Computed values

GFN1-xTB (tight binding) predicts that 3R-WS₂ (R3m) (-2.4% biaxial strain in the (0001) plane) has a calculated bandgap energy of 1.81 eV. In the lab, unstrained WS2 (3R, R3m) shows an optical gap of 2.07 eV.
GGA-PBEsol gives V₂SeS (Pmmn) (+1.6% biaxial strain in the (010) plane, other dimensions held) a density of states within about 0.2 eV of the Fermi energy of 0.908 states/eV per atom and an average in-plane stress (tensile positive) of 4.306 GPa.
GGA-PBE predicts that magnesium zinc oxide (Mg₂Zn₃O₅) (R3m) has a conduction-band effective mass of 0.23 m₀.
GGA-PBEsol predicts that Ba2PbSn3O9 (P4/mmm) has a formation energy from the elements of -2.01 eV/atom.
GGA-PBE predicts that aluminum indium nitride (AlIn₅N₆) (P31m) has a V/N of 15.0 Å³ per atom.
GGA-PBE predicts that intermetallic LaMn₄Al₈ (I4/mmm) has a total magnetic moment per atom of 0.00 μ_B/atom.
PBE+U predicts that potassium vanadium tantalum oxide (K₂VTa₆O₁₈) (C2/m) has a total magnetic moment per atom of 0.04 μ_B/atom.
PW91 predicts that a two-dimensional structure of platinum sulfide (PtS₂) has a softest optical mode frequency at q = 0 (negative if unstable) of 284.2 cm^-1.
r²SCAN predicts that intermetallic Co₅Ag₆Cu (P3m1) (-3.6% biaxial strain in the (10-10) plane) has a calculated bandgap energy of 0.00 eV.
r²SCAN gives B2 TiRu (Pm3̄m) (+1.2% uniaxial strain along [110]) a softest optical mode frequency at q = 0 (negative if unstable) of 223.3 cm^-1.
PET-OMat-S (machine-learned potential) predicts that iron cobalt telluride (FeCo₂Te₄) (C2/m) has a bulk modulus K of 48 GPa.
HSEsol predicts that spinel ZnCr₂S₄ (Fd3̄m) has a calculated bandgap energy of 1.58 eV.